Computed values

## B2 FeRh (space group No. 221), biaxially strained by -3% in the (001) plane
r²SCAN results
magnetic moment: 2.18 μB/atom
measured: unstrained FeRh (CsCl-type, Pm-3m): saturation moment per atom 1.85 μB (polycrystal, 52.0 at.% Rh; high-temperature ferromagnetic phase, extrapolated to 0 K, magnetization)

## ordered In0.5Al0.5N (space group No. 33)
PET-OMat-S (machine-learned potential) results
energy relative to the R3m structure: -110.5 meV/atom

## Ti4AlN3 (space group P63/mmc)
GFN1-xTB (tight binding) results
lowest optical phonon at the zone centre (negative if imaginary): 57.38 cm⁻¹

## GeSi2C2Sn (space group Imm2), at 3 GPa
PBEsol+D3 results
density of states within about 0.2 eV of the Fermi level: 0.244 states/eV per atom

## Hf2ZrS3Se3 (space group No. 156), biaxially strained by +0.75% in the (0001) plane
rev-vdW-DF2 results
remark: doubtful: the gap is so narrow that the bands may be inverted
hole mass (harmonic mean over directions): 0.251 m_e

## MnFePd (space group No. 156)
SevenNet-0 (machine-learned potential) results
shear modulus (Hill average): 68.53 GPa
Young's modulus (Hill average): 184.0 GPa
elastic constant C11: 332.2 GPa
elastic constant C12: 170.4 GPa
elastic constant C13: 78.64 GPa
elastic constant C33: 430.2 GPa

## NaInI2O6 (space group Pc), +1.5% biaxial strain in the (001) plane, other dimensions held
GGA-PBEsol results
calculated band gap: 0.83 eV

## MgZnO2 (space group C2/m), +2% uniaxial strain along [010]
r²SCAN results
volume: 9.6 Å³/atom